When orthorhombic AlMg8Zn2 in Immm, #71 is calculated with r²SCAN, the shear modulus is 26.0 GPa, the Young's modulus is 65.8 GPa, the Poisson ratio is 0.27, the density is 2.62 g/cm³, the hydrostatic bulk modulus is 46.7 GPa and the universal anisotropy index is 0.92.